DFT results

Calculations on O interstitial near the interface between Al2O3 and As-terminated In0.5Ga0.5As(001) (0.4 Å into the In0.5Ga0.5As from interface 1, the upper As-terminated (001) face of In0.5Ga0.5As against Al2O3, bonded to 3 Al at charge 0, bonded to 3 Al at charge -2) with HSE06 (remark: one site in one model; the defect moves or rebonds away from this site; its depth differs with its charge) yield a net magnetic moment (spin only) in charge state -2 of 0.00 μB, a minimum bond length at the O atom (O–Al bond), charge state -2 of 1.729 Å and an IAO charge of the O atom, charge state -2 of -0.91 e. With HSE06, we obtain for N vacancy close to the GaN(1-100)/SiO2 interface (0.5 Å from interface 1 on the GaN side, at a site with 3 Ga and 1 Si nearest neighbours) (remark: one site in one model) a net magnetic moment (spin only) in charge state +2 of 1 μB, a shortest Si–Ga separation across the vacancy, charge state +2 of 3.01 Å and a Hirshfeld spin population of the most spin-polarized atom, Ga, charge state +2 of 0.34 μB. With HSE06, we obtain for an O vacancy with added 2 H near the interface of amorphous La2O3 on amorphous SiO2 (6.0 Å into the amorphous SiO2 from interface 1) (remark: one site in one model; the passivant doesn't stay bonded at the defect; the defect moves or rebonds away from this site; its rebonding leaves an atom further out short of a bond) a net magnetic moment (spin only) in charge state +3 of 1 μB and a Hirshfeld spin population of the most spin-polarized atom, Si, charge state +3 of 0.65 μB. With HSE06, we obtain for Mo-substitutional P in freestanding ML 2H-MoS2 (remark: such sites, shapes and spins missed their lab check) a μ_spin, net, at charge -1 of 0.0 μB, a nearest-neighbor distance of the P atom (to S) in the -1 charge state of 2.19 Å and an atomic charge of P by Bader partitioning, total charge -1 of 0.98 e. With HSE06, we obtain for C on O's site with added H near the interface of amorphous Al2O3 on amorphous InGaZnO4 (0.1 Å into the amorphous InGaZnO4 from interface 2) (remark: one site in one model; the passivant doesn't stay bonded at the defect) a net magnetic moment (spin only) in charge state +7 of 0.00 μB. Calculations on a Si vacancy near the interface of SiO2 on the polar faces of 4H-SiC (model 4) (6.4 Å into the 4H-SiC from interface 2, the C face, (000-1), of 4H-SiC against SiO2, at a site bonded to 4 C) with HSE06 (remark: one site in one model; the defect moves or rebonds away from this site) yield a net magnetic moment (spin only) in charge state +1 of 1 μB, a shortest distance between C atoms on opposite sides of the vacancy, charge state +1 of 1.56 Å and a Hirshfeld spin population of the most spin-polarized atom, C, charge state +1 of 0.48 μB. Calculations on one H atom on suspended single-layer 1H-MoS2 with one upper-face S replaced by O (as landed from underneath) with RPBE-D3(0) on r²SCAN+rVV10 geometries yield a net magnetic moment of 1 μB. With HSE06, we obtain for interstitial H near the interface of Si3N4 on the polar faces of Al0.25Ga0.75N (0.1 Å into the amorphous Si3N4 from interface 2, the N face, (000-1), of Al0.25Ga0.75N against Si3N4, bonded to 1 N at charge +1, bonded to 1 Si at charge -1) (remark: one site in one model; the H stays a proton, with its electrons on the stack's own atoms) a net magnetic moment (spin only) in charge state 0 of 1 μB, a minimum bond length at the H atom (H–N bond), charge state 0 of 1.023 Å, an IAO charge of the H atom, charge state 0 of 0.30 e and a Hirshfeld spin population of the most spin-polarized atom, Si, charge state 0 of 0.44 μB. With HSE06, we obtain for N substituting for O, with H added, near the a-Al2O3/a-InGaZn4O7 interface (a-InGaZn4O7 side of interface 1, d = 2.2 Å) (remark: one site in one model; the passivant doesn't stay bonded at the defect; its depth differs with its charge) a net magnetic moment (spin only) in charge state +5 of 1 μB and a Hirshfeld spin population of the most spin-polarized atom, N, charge state +5 of 0.57 μB. With HSE06, we obtain for an N vacancy with added 2 H near the interface of pseudomorphic Al0.25Ga0.75N on GaN(0001) (1.6 Å deep in GaN, interface 1, Ga-face (0001) GaN/Al0.25Ga0.75N) (remark: one site in one model; its depth differs with its charge) a net magnetic moment (spin only) in charge state +2 of 1 μB and a Hirshfeld spin population of the most spin-polarized atom, Ga, charge state +2 of 0.25 μB. With HSE06, we obtain for N substituting for O, with F added, near the a-SiO2/a-InGaZnO4 interface (a-InGaZnO4 side of interface 1, d = 3.0 Å) (remark: one site in one model; its depth differs with its charge) a net magnetic moment (spin only) in charge state +3 of 1 μB and a Hirshfeld spin population of the most spin-polarized atom, N, charge state +3 of 0.57 μB. Calculations on the oxygen-vacancy–fluorine complex near the interface of m-HfO2(001) grown on a-SiO2 (at a depth of 1.5 Å in monoclinic HfO2 from interface 1) with HSE06 (remark: one site in one model) yield a net magnetic moment (spin only) in charge state -1 of 0.00 μB, a minimum bond length at the F atom (F–Hf bond), charge state -1 of 2.146 Å and an IAO charge of the F atom, charge state -1 of -0.50 e. With HSE06+D3(BJ), we obtain for the hydrogen interstitial (H_i) in the vicinity of the monolayer MoS2/a-SiO2 interface (site 0.4 Å deep in the MoS2 monolayer from interface 1, bound to 1 O (charge +1) or to 1 S (charge -1)) (remark: one site in one model) a net magnetic moment (spin only) in charge state 0 of 1 μB, a minimum bond length at the H atom (H–S bond), charge state 0 of 1.375 Å, an IAO charge of the H atom, charge state 0 of 0.10 e and a Hirshfeld spin population of the most spin-polarized atom, Mo, charge state 0 of 0.68 μB. Calculations on Se-substitutional Pb in freestanding ML 2H-MoSe2 with HSE06 (remark: such sites, shapes and spins missed their lab check) yield a μ_spin, net, at charge +1 of 1 μB, a nearest-neighbor distance of the Pb atom (to Mo) in the +1 charge state of 3.14 Å, an atomic charge of Pb by Bader partitioning, total charge +1 of 0.64 e, a μ_spin, net, at charge 0 of 2 μB, a nearest-neighbor distance of the Pb atom (to Mo) in the 0 charge state of 3.06 Å and an atomic charge of Pb by Bader partitioning, total charge 0 of 0.52 e. Calculations on the F-decorated V_N near the interface between Si3N4 and the polar GaN surfaces (1.5 Å into amorphous Si3N4 from interface 1 (Ga face, (0001), of GaN)) with HSE06 (remark: one site in one model; the defect moves or rebonds away from this site) yield a net magnetic moment (spin only) in charge state +2 of 0.00 μB, a minimum bond length at the F atom (F–Si bond), charge state +2 of 1.594 Å and an IAO charge of the F atom, charge state +2 of -0.47 e. With HSE06, we obtain for gallium substituting for hafnium near the interface of amorphous HfO2 on amorphous InGaZnO4 (distance to interface 2 = 0.6 Å, in a-HfO2, O coordination number 8) (remark: one site in one model) a net magnetic moment (spin only) in charge state 0 of 1 μB, a minimum bond length at the Ga atom (Ga–O bond), charge state 0 of 1.889 Å, an IAO charge of the Ga atom, charge state 0 of 1.03 e and a Hirshfeld spin population of the most spin-polarized atom, O, charge state 0 of 0.49 μB. Calculations on an In dangling bond (backed by two P and one O) with added OH near the interface of Al2O3 on In-terminated InP(001) (0.4 Å into the InP from interface 1, the upper cation-terminated (001) face of InP against Al2O3) with HSE06 (remark: one site in one model; the passivant also bonds to other atoms) yield a net magnetic moment (spin only) in charge state 0 of 0.00 μB. With HSE06, we obtain for an O vacancy with added H near the interface of HfO2/SiO2 on Si(001) (model 2) (depth 2.6 Å into a-SiO2 above interface 1, the upper Si(001) face) (remark: one site in one model) a net magnetic moment (spin only) in charge state -1 of 0.00 μB, a minimum bond length at the H atom (H–Si bond), charge state -1 of 1.467 Å and an IAO charge of the H atom, charge state -1 of -0.18 e. With HSE06, we obtain for the H-decorated V_N near the interface between SiO2 and the polar Al0.25Ga0.75N surfaces (in Al0.25Ga0.75N, 1.3 Å from the metal-polar Al0.25Ga0.75N(0001)/SiO2 interface (no. 1)) (remark: one site in one model; the passivant doesn't stay bonded at the defect; its depth differs with its charge) a net magnetic moment (spin only) in charge state +1 of 1 μB, a minimum bond length at the H atom (H–O bond), charge state +1 of 0.989 Å, an IAO charge of the H atom, charge state +1 of 0.35 e and a Hirshfeld spin population of the most spin-polarized atom, Ga, charge state +1 of 0.46 μB. Calculations on the Ga vacancy-2H complex in the near-interface region of Al2O3 on GaN(0001) (0.8 Å deep in GaN, interface 1, Ga-face (0001) GaN/Al2O3) with HSE06 (remark: one site in one model) yield a net magnetic moment (spin only) in charge state -1 of 0.00 μB. Calculations on one C atom on free-standing monolayer h-BN with a vacancy cluster of one N and its three nearest neighbours (where it comes down on the surface) with HSE06-D3(BJ) on r²SCAN+rVV10 geometries (remark: bonds of the sheet break open) yield a net magnetic moment of 0.00 μB, a μ_anti,max (PAW sphere) of 0.47 μB, a largest per-atom magnetic moment, absolute size within its PAW sphere of 0.54 μB and a theoretical electronic bandgap at the Gamma point (periodic sheet, 68 atoms) of 0.91 eV. Calculations on V_O near the a-La2O3/a-HfO2 interface (distance to interface 2 = 2.2 Å, in a-HfO2, Hf coordination number 4) with HSE06 (remark: one site in one model; the defect moves or rebonds away from this site) yield a net magnetic moment (spin only) in charge state +2 of 0.00 μB and a shortest distance between Hf atoms on opposite sides of the vacancy, charge state +2 of 3.31 Å. With HSE06, we obtain for H interstitial near the interface between Al2O3 and As-terminated GaAs(001) (2.4 Å into the GaAs from interface 2, the lower As-terminated (001) face of GaAs against Al2O3, bonded to 1 As at charge +1, bonded to 1 Ga at charge -1) (remark: one site in one model; its depth differs with its charge) a net magnetic moment (spin only) in charge state -1 of 0.00 μB, a minimum bond length at the H atom (H–Ga bond), charge state -1 of 1.620 Å and an IAO charge of the H atom, charge state -1 of -0.16 e. With HSE06, we obtain for N substituting for O, with H added, near the a-HfO2/a-InGaZn4O7 interface (a-InGaZn4O7 side of interface 1, d = 2.7 Å) (remark: one site in one model; the passivant doesn't stay bonded at the defect; its depth differs with its charge) a net magnetic moment (spin only) in charge state +6 of 0.00 μB. Calculations on a Ge monovacancy near the interface between GeO2 and Ge(001) (site with 4 bonded Ge neighbours, 3.5 Å into Ge from interface 1) with HSE06 (remark: one site in one model) yield a net magnetic moment (spin only) in charge state -4 of 0.00 μB and a shortest distance between Ge atoms on opposite sides of the vacancy, charge state -4 of 3.26 Å. Calculations on O_i point defect near the interface of a-HfO2 on a-In2O3 (1.7 Å into the amorphous HfO2 from interface 2, bonded to 2 In + 1 O at charge +2, bonded to 2 Hf + 1 In at charge -2) with HSE06 (remark: one site in one model; the defect moves or rebonds away from this site) yield a net magnetic moment (spin only) in charge state -2 of 0.00 μB, a minimum bond length at the O atom (O–Hf bond), charge state -2 of 2.029 Å and an IAO charge of the O atom, charge state -2 of -0.81 e.